{"formula": "gaseous PMe(NHMe)", "case": "name: methyl(methylamido)phosphorus", "xc": "ωB97M-V//ωB97X-D3(BJ)", "remark": "not checked against measurements", "adiabatic electron affinity (EA_a) [eV]": 0.40}
{"formula": "glassy InGaZnO4", "case": "O atom (neighbours Ga at 1.84 Å (which has 4 O), Zn at 2.04 Å (5 O), In at 2.13 Å (6 O)), defect-free, quenched sample 8, 1 eV broadening, energy scale calibrated to ZnO's measured peak", "xc": "LAK with a full core hole on r²SCAN geometries", "remark": "not checked against measurements; a learned potential made the glass", "peak absorption cross section at the oxygen K edge (1st peak out of 2) [Mb]": 1.05, "O K-edge XAS peak cross-section (peak 2 of 2) [Mb]": 0.67}
{"formula": "ordered Hf0.5Zr0.5O2", "sg": "Pc", "case": "C on the O site (C_O), polar orthorhombic phase, Hf and Zr in alternate (001) planes, charge +2, on the O site with 2 Hf at 2.12 to 2.24 Å and 2 Zr at 2.15 to 2.26 Å, atom: O with 1 C at 1.50 Å, 2 Zr at 2.14 to 2.35 Å and 1 Hf at 2.26 Å, 1.5 Å from the defect", "xc": "r2SCAN meta-GGA", "ground-state partial charge on oxygen from Bader analysis [e]": -1.22, "shift in the QTAIM atomic charge of O from its value in the defect-free crystal [e]": 0.10}
{"formula": "Si substituting for Al at the Σ11 (113)[1-10] symmetric tilt grain boundary in L12 Al3Sc", "case": "1.81 solute atoms per nm²", "xc": "r2SCAN meta-GGA", "shortest silicon-aluminum distance [Å]": 2.78, "shortest silicon-scandium distance [Å]": 2.80, "net Bader charge of the Si solute atom [e]": -1.63, "increase in normal expansion over the pure, solute-free grain boundary [Å]": -0.01}
{"formula": "gaseous NF2Br⁺", "case": "doublet, cation of: bromodifluoroamine", "xc": "ωB97X-D3(BJ)", "centre-to-ligand N–F distance [Å]": 1.297, "r(N-Br) [Å]": 1.806, "Br-N-F bond angle [deg]": 119, "θ_F-N-F [deg]": 110}
{"formula": "NO adsorbed on Ru(10-11)", "xc": "detailed balance with unit sticking on rev-vdW-DF2", "remark": "this method missed its lab check on binding energies", "log10(k_des/s⁻¹) at 200 °C": -14.9, "log10(k_des/s⁻¹) at 300 °C": -9.3, "log10(k_des/s⁻¹) at 400 °C": -5.4}
{"formula": "GeO2/Ge(001) (model 2)", "case": "Ge atom (bonded to 1 O at 1.78 Å and 3 Ge at 2.43 to 2.44 Å; 2.4 Å from the defect's centre; 0.8 Å into the Ge from the interface) at a Ge dangling bond (backed by two O and one Ge) (charge +1; 0.2 Å into the amorphous GeO2 from the interface) in a stack", "xc": "PBEsol ΔSCF on HSE06 geometries", "remark": "atoms' shifts narrowly missed their lab check; one small model of the interface", "Ge 2p CLS vs. the same atom with the defect absent [eV]": 0.51, "initial-state Ge 2p binding energy shift relative to the same atom in the defect-free structure [eV]": 0.53, "final-state term of ΔE_B(Ge 2p) relative to the same atom in the defect-free model [eV]": -0.02}
{"formula": "amorphous In-Zn oxide (In:Zn = 1:3)", "case": "O atom (bonded to 4 Zn at 1.94 to 2.08 Å), defect-free, quenched sample 1", "xc": "r2SCAN meta-GGA", "remark": "such values missed their lab check; a learned potential made the glass; the sign means little, as η is near 1", "C_Q (e²qQ/h) of ¹⁷O [MHz]": 1.38, "electric-field-gradient (EFG) asymmetry η": 0.98}